DFT results

ZB gallium monoarsenide, substitutional fluorine impurity at the arsenic site (FAs), q = +2, F relaxed off-site, no electron–phonon scattering, defect density 1e20 cm⁻³, T = 300 K, relaxation time approximation | PBEsol (partly with r²SCAN force constants) + T-matrix and Boltzmann transport (remark: the same calculation in r2SCAN missed its lab check on dopants that give free carriers; the defect's scattering is probably a little low) | phonon frequency (below which 50% of the heat is carried): 1.1 THz | phonon mean free path (below which 50% of the heat is carried): 180 nm
beta-carborundum, substitutional lead impurity at the carbon site (PbC), charge state 0, defect concentration 1×10²⁰ cm⁻³, T = 300 K, within the RTA | PBEsol (partly with r²SCAN force constants) + T-matrix and Boltzmann transport (remark: the same calculation in r2SCAN missed its lab check) | phonon frequency (below which 50% of the heat is carried): 5.8 THz | phonon mean free path (below which 50% of the heat is carried): 110 nm
cassiterite (tin(IV) oxide), substitutional calcium impurity at the tin site (CaSn), charge state -2, free-carrier scattering neglected, defect concentration 1 × 10²⁰ cm⁻³, T = 300 K, RTA | PBEsol (partly with r²SCAN force constants) + T-matrix and Boltzmann transport (remark: the same calculation in r2SCAN missed its lab check on dopants that give free carriers; the defect's scattering is probably a little low) | phonon frequency (below which 50% of the heat is carried): 2.6 THz | phonon mean free path (below which 50% of the heat is carried): 66 nm
wurtzite aluminium nitride (P6_3mc), vacancy on N's site, charge state +1, free-carrier scattering neglected, defect concentration 1 × 10²⁰ cm⁻³, T = 300 K, RTA | PBEsol (partly with r²SCAN force constants) + T-matrix and Boltzmann transport (remark: the same calculation in r2SCAN missed its lab check on dopants that give free carriers; the defect's scattering is probably a little low; a lower structure may have been missed; this charge state may not be the stable one) | phonon frequency (below which 50% of the heat is carried): 3.4 THz | phonon mean free path (below which 50% of the heat is carried): 520 nm
zinc-blende indium monophosphide (F-43m), substitutional tin impurity at the phosphorus site (SnP), charge state -1, free-carrier scattering neglected, defect concentration 1 × 10²⁰ cm⁻³, T = 300 K, RTA | HSE06 (partly with r²SCAN force constants) + T-matrix and Boltzmann transport (remark: the same calculation in r2SCAN missed its lab check on dopants that give free carriers; the defect's scattering is probably a little low) | phonon frequency (below which 50% of the heat is carried): 1.2 THz | phonon mean free path (below which 50% of the heat is carried): 290 nm
boron nitride (F-43m), substitutional chlorine impurity at the nitrogen site (ClN), charge state +2, free-carrier scattering neglected, defect concentration 1 × 10²⁰ cm⁻³, T = 300 K, RTA | HSE06 (partly with r²SCAN force constants) + T-matrix and Boltzmann transport (remark: the same calculation in r2SCAN missed its lab check on dopants that give free carriers; the defect's scattering is probably a little low; from a small supercell, whose images affect the defect strongly) | phonon frequency (below which 50% of the heat is carried): 6.6 THz | phonon mean free path (below which 50% of the heat is carried): 520 nm
diamond cubic Si (Fd-3m), interstitial Cl, charge +1, no free-carrier scattering, 1e20 defects/cm³, 300 K, relaxation-time approximation | r²SCAN + T-matrix and Boltzmann transport (remark: this method missed its lab check on dopants that give free carriers; rough, as an atom is too loosely held to be harmonic) | phonon frequency (below which 50% of the heat is carried): 1.9 THz | phonon mean free path (below which 50% of the heat is carried): 1000 nm
diamond (carbon), interstitial lithium atom (Li_i), charge state +1, free-carrier scattering neglected, defect concentration 1 × 10²⁰ cm⁻³, T = 300 K, RTA | r²SCAN + T-matrix and Boltzmann transport (remark: this method missed its lab check on dopants that give free carriers) | phonon frequency (below which 50% of the heat is carried): 9.3 THz | phonon mean free path (below which 50% of the heat is carried): 870 nm